First-principles data

r2SCAN+D3(BJ)-ATM+SOC run on Cu2Sb2S5 (C2/m), 2D sheet, 1L finished: work function = 5.96 eV
r2SCAN+rVV10 run on MgMnAu2 (Fm-3m), (110) surface, 9.0 Å film finished: work function = 4.26 eV
SG4 run on LaHfAu2Ga2 (P-6m2), (11-20) surface, 6.7 Å film finished: work function = 3.88 eV
DFT-r2SCAN run on Ag3Cu (100) (P4/nmm), slab thickness = 8.5 Å finished: work function = 4.23 eV
DFT-PBEsol run on InAu3Sn (100) (Pmmn), slab thickness = 11.1 Å finished: work function = 4.46 eV
DFT-HSE06 run on Cs2NbCl4I2 (100) (I4/mmm), slab thickness = 15.4 Å finished: work function = 4.50 eV
DFT-HSE06 run on Ti4BiN2S (11-20) (P-6m2), slab thickness = 4.8 Å finished: work function = 3.74 eV
DFT-r2SCAN run on Co2NiCu2 (10-11) (R-3m), slab thickness = 8.5 Å finished: work function = 4.50 eV
DFT-r2SCAN run on BaVS3, (110) thin film, roughly 11 Å in thickness, outermost S sites occupied by Se finished: work function = 3.66 eV
DFT-HSE06 run on LaYNiCu (110) (F-43m), slab thickness = 9.8 Å finished: work function = 2.78 eV
optPBE-vdW run on Ni7Al3 (C2/m), (010) surface, 7.3 Å film finished: work function = 4.81 eV
DFT-r2SCAN run on Ti4GeSi (P4/mcc), (101) surface, 9.6 Å film finished: work function = 3.63 eV